At the r²SCAN level, the hydrogen–calcium complex (H(i)–Ca(Zr)) in monoclinic zirconium(IV) oxide (P2_1/c) (charge state -1) (remark: such values missed their lab check) shows an O 1s binding energy shift relative to defect-free bulk in the initial-state approximation (single atom 1.4 Å from the defect centre) of 0.60 eV, an O 1s binding energy shift relative to defect-free bulk in the initial-state approximation (single atom 1.7 Å from the defect centre) of -0.48 eV, an O 1s binding energy shift relative to defect-free bulk in the initial-state approximation (single atom 2.4 Å from the defect centre) of -0.54 eV, an O 1s binding energy shift relative to defect-free bulk in the initial-state approximation (single atom 2.6 Å from the defect centre) of -0.44 eV, an O 1s binding energy shift relative to defect-free bulk in the initial-state approximation (single atom 2.7 Å from the defect centre) of -0.54 eV and an O 1s binding energy shift relative to defect-free bulk in the initial-state approximation (single atom 3.1 Å from the defect centre) of -0.61 eV.
At the r²SCAN level, the nitrogen–zirconium complex (N(i)–Zr(Hf)) in monoclinic hafnium(IV) oxide (P2_1/c) (charge state +3) (remark: such values missed their lab check) shows an O 1s binding energy shift relative to defect-free bulk in the initial-state approximation (single atom 2.3 Å from the defect centre) of 0.39 eV, an O 1s binding energy shift relative to defect-free bulk in the initial-state approximation (single atom 3.3 Å from the defect centre) of 1.13 eV, an O 1s binding energy shift relative to defect-free bulk in the initial-state approximation (single atom 3.4 Å from the defect centre) of 1.02 eV and an O 1s binding energy shift relative to defect-free bulk in the initial-state approximation (single atom 3.7 Å from the defect centre) of 0.56 eV.
At the r²SCAN level, a silver-for-hafnium substitution (Ag(Hf)) in hafnium zirconate (HfZrO4) (Pc) (ferroelectric orthorhombic phase with alternating (001) planes of Hf and Zr, q = -1) (remark: such values missed their lab check) shows an initial-state ΔEB(O 1s), defective minus perfect crystal, for a single atom 2.0 Å from the defect centre (lower signed value of 2 site types there) of 0.48 eV, an initial-state ΔEB(O 1s) w.r.t. perfect crystal (one atom at r = 2.0 Å from defect center, higher-valued of 2 site types at this r) of 0.62 eV, an initial-state ΔEB(O 1s), defective minus perfect crystal, for a single atom 2.1 Å from the defect centre (lower signed value of 2 site types there) of 0.26 eV, an initial-state ΔEB(O 1s) w.r.t. perfect crystal (one atom at r = 2.1 Å from defect center, higher-valued of 2 site types at this r) of 0.47 eV, an O 1s binding energy shift relative to defect-free bulk in the initial-state approximation (single atom 2.4 Å from the defect centre) of -0.51 eV and an O 1s binding energy shift relative to defect-free bulk in the initial-state approximation (single atom 2.6 Å from the defect centre) of -0.71 eV.
According to r²SCAN, the hydrogen–silicon complex (H(i)–Si(Hf)) in tetragonal hafnium(IV) silicate (HfSiO4) (I4_1/amd) (charge state +1) (remark: such values missed their lab check) has an O 1s binding energy shift relative to defect-free bulk in the initial-state approximation (single atom 1.6 Å from the defect centre) of 1.04 eV, an O 1s binding energy shift relative to defect-free bulk in the initial-state approximation (single atom 1.7 Å from the defect centre) of 1.28 eV, an initial-state ΔEB(O 1s), defective minus perfect crystal, for a single atom 2.1 Å from the defect centre (lower signed value of 2 site types there) of -0.23 eV, an initial-state ΔEB(O 1s) w.r.t. perfect crystal (one atom at r = 2.1 Å from defect center, higher-valued of 2 site types at this r) of 0.88 eV, an O 1s binding energy shift relative to defect-free bulk in the initial-state approximation (single atom 2.3 Å from the defect centre) of 1.01 eV and an O 1s binding energy shift relative to defect-free bulk in the initial-state approximation (single atom 2.4 Å from the defect centre) of 1.26 eV.
According to r²SCAN, a rhenium-for-indium substitution (Re(In)) in c-diindium trioxide (+4 charge state, on the indium site with 6 oxygen neighbors between 2.13 and 2.23 Å) (remark: such values missed their lab check) has an O 1s BE(defective) − BE(pristine), initial state only, 2-atom mean for the lower-valued of 2 kinds of site at 1.8 Å from the defect centre of 3.10 eV, an oxygen 1s initial-state chemical shift in binding energy, referenced to the perfect lattice and averaged over the 2 atoms in the higher-valued of 2 distinct sets lying 1.8 Å from the centre of the defect of 3.20 eV, a mean initial-state O 1s binding energy shift of 2 atoms at 2.1 Å from the defect centre, relative to the pristine crystal of 2.14 eV and a mean initial-state O 1s binding energy shift of 2 atoms at 3.8 Å from the defect centre, relative to the pristine crystal of 1.48 eV.
According to r²SCAN, Sr on La's site next to interstitial H in hexagonal La2O3 (P-3m1) (charge 0) (remark: such values missed their lab check) has an initial-state ΔEB(O 1s), defective minus perfect crystal, for a single atom 1.9 Å from the defect centre (lower signed value of 2 site types there) of -0.03 eV, an initial-state ΔEB(O 1s) w.r.t. perfect crystal (one atom at r = 1.9 Å from defect center, higher-valued of 2 site types at this r) of 1.78 eV, an O 1s binding energy shift relative to defect-free bulk in the initial-state approximation (single atom 2.4 Å from the defect centre) of -0.17 eV, an O 1s binding energy shift relative to defect-free bulk in the initial-state approximation (single atom 3.0 Å from the defect centre) of -0.08 eV, an O 1s binding energy shift relative to defect-free bulk in the initial-state approximation (single atom 3.1 Å from the defect centre) of -0.14 eV and an O 1s binding energy shift relative to defect-free bulk in the initial-state approximation (single atom 3.3 Å from the defect centre) of -0.07 eV.
At the r²SCAN level, the lithium–zinc complex (Li(i)–Zn(Ga)) in monoclinic gallium sesquioxide (0 charge state, on the gallium site with 6 oxygen neighbors between 1.94 and 2.07 Å) (remark: such values missed their lab check) shows a mean initial-state O 1s binding energy shift of 2 atoms at 1.7 Å from the defect centre, relative to the pristine crystal of -0.29 eV, an O 1s binding energy shift relative to defect-free bulk in the initial-state approximation (single atom 1.9 Å from the defect centre) of -0.25 eV, an O 1s binding energy shift relative to defect-free bulk in the initial-state approximation (single atom 2.6 Å from the defect centre) of -0.47 eV, a mean initial-state O 1s binding energy shift of 2 atoms at 2.7 Å from the defect centre, relative to the pristine crystal of -0.12 eV, an O 1s binding energy shift relative to defect-free bulk in the initial-state approximation (single atom 2.9 Å from the defect centre) of 0.27 eV and an O 1s binding energy shift relative to defect-free bulk in the initial-state approximation (single atom 3.2 Å from the defect centre) of 0.05 eV.
At the r²SCAN level, a palladium-for-titanium substitution (Pd(Ti)) in tetragonal strontium titanium trioxide (I4/mcm) (charge state 0) (remark: such values missed their lab check) shows a mean initial-state O 1s binding energy shift of 6 atoms at 2.0 Å from the defect centre, relative to the pristine crystal of 0.46 eV and an O 1s binding energy shift relative to defect-free bulk in the initial-state approximation (single atom 4.5 Å from the defect centre) of 0.05 eV.